Computed values

Ti6NbIn3 (P2_1/m) by r²SCAN => first-neighbor distance r(Ti–Nb) 2.73 angstrom, shortest Ti–Ti bond length 2.82 angstrom, first-neighbor distance r(Ti–In) 2.83 angstrom
TlNiTeO6 (P4_2nm) by r2SCAN+U => first-neighbor distance r(Te–O) 1.91 angstrom, first-neighbor distance r(Ni–O) 1.95 angstrom, first-neighbor distance r(Tl–O) 2.18 angstrom
Ti3TaMo (C2/m) by r²SCAN => first-neighbor distance r(Ti–Mo) 2.66 angstrom, first-neighbor distance r(Ta–Mo) 2.70 angstrom, shortest Ti–Ti bond length 2.83 angstrom
Rb2BaCu2H6 (C2/m) by r²SCAN => first-neighbor distance r(Cu–H) 1.59 angstrom, first-neighbor distance r(Ba–H) 2.65 angstrom, first-neighbor distance r(Rb–H) 2.91 angstrom
ScPtSi3 (P2/m) by r²SCAN => first-neighbor distance r(Pt–Si) 2.32 angstrom, shortest Si–Si bond length 2.34 angstrom, first-neighbor distance r(Sc–Si) 2.95 angstrom
C18H14Cl2PdSe2 (P-1) by r2SCAN+rVV10 => first-neighbor distance r(C–H) 1.08 angstrom, shortest C–C bond length 1.38 angstrom, first-neighbor distance r(C–Se) 1.93 angstrom, first-neighbor distance r(Pd–Cl) 2.34 angstrom
B1 cesium iodide by r2SCAN+rVV10 => first-neighbor distance r(Cs–I) 3.84 angstrom
RbFeNpN3 (P-1) by r²SCAN => first-neighbor distance r(Fe–N) 1.87 angstrom, first-neighbor distance r(Np–N) 2.00 angstrom, first-neighbor distance r(Rb–N) 3.08 angstrom
V8AlGe2 (C2/m) by r²SCAN => shortest V–V bond length 2.51 angstrom, first-neighbor distance r(V–Ge) 2.55 angstrom, first-neighbor distance r(V–Al) 2.57 angstrom
Ba3PdAg (Cmcm) by r²SCAN => first-neighbor distance r(Ba–Pd) 3.15 angstrom, first-neighbor distance r(Ba–Ag) 3.43 angstrom
RbHg2I (Cmcm) by r2SCAN+rVV10 => shortest Hg–Hg bond length 3.28 angstrom, first-neighbor distance r(Rb–I) 3.57 angstrom
Mg3NbIr4 (P4/mmm) by r²SCAN => first-neighbor distance r(Mg–Ir) 2.68 angstrom, first-neighbor distance r(Nb–Ir) 2.68 angstrom